Calculated properties

According to B3LYP-D4/C-PCM with no outer waters, aqueous [Co(C2H4NO2)3]⁻ (octahedral, quartet, ligand bound by 3 amine N and 3 carboxyl O; ligand, in any protonation state: glycinate) has a minimum Co–O_carboxyl bond distance of 2.124 Å, a max r(Co–O) for bound carboxyl O of 2.129 Å, a shortest Co–amine N bond distance of 2.166 Å and a longest ligand Co–N(amino) bond distance of 2.174 Å.